Simulation summary

Formula & Space group & Method & Result \\
\hline
CsMnF$_4$·2H$_2$O & C2/c, monoclinic & r2SCAN+U & first-order pressure coefficient of the electronic gap -82.9 meV/GPa; calculated derivative of the band gap with respect to ln V 1.67 eV; calculated volume deformation potential of the minimum direct band gap 1.67 eV; logarithmic derivative of the magnetic moment with respect to volume 0.02; modulus of hydrostatic compression 20.2 GPa \\
BiO$_6$SrTa & P-31c, trigonal & r²SCAN & single-crystal elastic constant C11 202 GPa; single-crystal elastic constant C12 110 GPa; single-crystal elastic constant C13 50.5 GPa; single-crystal elastic constant C33 86.9 GPa; single-crystal elastic constant C44 36.1 GPa; single-crystal elastic constant C15 13.8 GPa \\
AgCrZrS4 & Imma & r2SCAN shifted to the HSE06 gap & refractive index in the long-wavelength limit 2.97; electronic part of the relative permittivity (ε$_{el}$) 8.80; n at 589 nm 3.54; zero-frequency electronic birefringence Δn(0) 0.038; 589 nm birefringence 0.147; direct absorption onset at α = 1 μm⁻¹ 1.50 eV \\
Ag$_3$F$_7$Ti & R3m, rhombohedral & r²SCAN & volume per atom 13.2 A^3/atom \\
Cu$_3$GeO$_4$ & I-42m, tetragonal & r2SCAN+U & 3d-projected electron count per Cu site in the occupied bands 9.6; barycentre of the filled part of the Cu 3d band referenced to the Fermi energy -2.14 eV; 4s-projected electron count per Ge site in the occupied bands 0.5; barycentre of the filled part of the Ge 4s band referenced to the Fermi energy -9.08 eV; 4p-projected electron count per Ge site in the occupied bands 1.0; barycentre of the filled part of the Ge 4p band referenced to the Fermi energy -6.23 eV \\
Bi$_2$InO$_6$Sr & R3, rhombohedral & r²SCAN & 6s-projected electron count per Bi site in the occupied bands 1.6; barycentre of the filled part of the Bi 6s band referenced to the Fermi energy -9.12 eV; 6p-projected electron count per Bi site in the occupied bands 1.3; barycentre of the filled part of the Bi 6p band referenced to the Fermi energy -4.55 eV; 5s-projected electron count per In site in the occupied bands 0.6; barycentre of the filled part of the In 5s band referenced to the Fermi energy -5.81 eV \\
Au$_3$CuPd$_4$ & I4/mmm, tetragonal & r²SCAN & ε$_2$^inter(3 eV) 11; ε$_2$^inter(5 eV) 5.0 \\
C6H6ClNO2S & Cc & r2SCAN+rVV10 & E(VB) − E(VB−1) 0.00 eV \\
F$_6$HfMg & Fm-3m, cubic & r²SCAN & E(VB) − E(VB−1) 0.00 eV \\
InHf4Te8 & R-3m & r2SCAN+rVV10 & elastic shear modulus 19.7 GPa; elastic modulus 45.1 GPa; Poisson's ratio 0.15; ρ$_{calc}$ 7.18 g cm⁻³; modulus of hydrostatic compression 16.9 GPa; universal anisotropy index A^U 2.2 \\
F$_2$MnN$_2$ & C2/m, monoclinic & r2SCAN+rVV10 & in-plane hole effective mass 3.1 m_e; hole DOS mass m$_{dh}$ 6.0 m_e; hole effective density of states (Nv) at room temperature 3.7e+20 per cm³; separation of the two highest valence bands in the VBM spin channel 0.00 eV \\
In$_{19}$Mg & P4/mmm, tetragonal & r²SCAN & average Bader volume of Mg 8.9 Å³; average Bader volume of In 26.8 Å³ \\
Cu$_4$ScVZn$_2$ & P4/mmm, tetragonal & r²SCAN & ΔH$_f$ -0.13 eV per atom \\
Br$_6$In$_2$PbTl$_2$ & C2/m, monoclinic & HSE & calculated direct band gap 2.49 eV; calculated band gap with SOC 2.28 eV; calculated direct band gap with SOC 2.28 eV \\
Ca$_5$Ge$_2$Sb$_2$ & Cmce, orthorhombic & r2SCAN+rVV10 & absolute value of eQV_zz/h at the antimony nucleus 32.4 MHz; highest-frequency Sb NQR line 9.23 MHz \\
IrRh$_3$ & P4/mmm, tetragonal & r²SCAN & Re(ε) at 633 nm -37; imaginary part of the dielectric function at 633 nm 36 \\